DFT results

ωB97M-V//ωB97X-D3(BJ) gives the gas-phase dissociation AsH2(CF3)⁺ → AsH(CF3)⁺ (rearranged) + H (remark: not checked against measurements) a dissociation energy (T = 0 K) of 1.82 eV.
ωB97M-V//ωB97X-D3(BJ) predicts that the gas-phase dissociative electron attachment e⁻ + HiPr-amd → (CH3)2CHNHC(CH3)NC(CH3)2⁻ + H (parent molecule: N,N'-diisopropylacetamidine) (remark: not checked against measurements) has a thermochemical threshold at 0 K of 3.68 eV.
r²SCAN+rVV10 gives an unsupported monoclinic θ-Al₂O₃(100) film (C2/m, 2 cation layers) (indexed on a 11.8 × 2.9 × 5.6 Å cell, bare) (remark: not checked against measurements) a mean d(M–O_3c) at the surface of 1.87 Å and an avg. Bader charge of surface O (CN = 3) of -1.66 e.
rev-vdW-DF2 with HSE06 band edges gives an interstitial B atom (Bᵢ) in cubic MgO (No. 225) (with the pure elements as reservoirs) (remark: a lower state may be missing; an unsure finite-size correction; not checked against measurements) a formation energy with the Fermi level at midgap of 4.37 eV and an energetically most favorable charge state, Fermi level halfway between VBM and CBM of 3 e.
RPBE//r²SCAN+rVV10 gives the reaction N-H* + Ir(acac)3 → N-Ir(acac)2* + Hacac (first ligand exchange) on β-Si3N4(0001) with 6.0 NH2 and 6.0 NH per nm² (1.50 nm² cell) (remark: r2SCAN+rVV10 missed its lab check on barriers; a structure isn't fully relaxed) a TS energy vs. separated reactants of 2.51 eV.
CCSD(T)//ωB97X-D3(BJ) predicts that the gas-phase electron-impact dissociative ionization e + HONO → NO⁺ + OH + 2e (parent molecule: nitrous acid) has a thermochemical threshold at 0 K of 11.21 eV.
HSE06 (relaxed in HSE06) + transition-state theory with r²SCAN prefactors gives an O vacancy in amorphous InGaZnO4 of low density (4.75 g/cm³) (168-atom sample no. 7) (remark: a learned potential made the glass; not checked against measurements) a log₁₀ D_eff (cm² s⁻¹) at 100 °C, accounting for trapping in charge state 0, with the Fermi level at the conduction-band minimum of -32.2, a log₁₀ D_eff (cm² s⁻¹) at 200 °C, accounting for trapping in charge state 0, with the Fermi level at the conduction-band minimum of -26.0, a log₁₀ D_eff (cm² s⁻¹) at 300 °C, accounting for trapping in charge state 0, with the Fermi level at the conduction-band minimum of -21.9 and a log₁₀ D_eff (cm² s⁻¹) at 400 °C, accounting for trapping in charge state 0, with the Fermi level at the conduction-band minimum of -19.1.
HSE06 predicts that an O vacancy with added H near the interface of amorphous SiO2 on amorphous InGaZnO4 (model 2) (6.6 Å into the amorphous InGaZnO4 from interface 1) (remark: one site in one model; a nearby site is lower; a lower state of another sort isn't counted; a lower structure may be missing; the passivant doesn't stay bonded at the defect; includes a wider rearrangement of the stack; its depth differs with its charge; not checked against measurements) has a passivation reaction energy referenced to H₂ molecules, with the Fermi level at mid-gap of amorphous InGaZnO₄ (negative = exothermic) of -3.51 eV.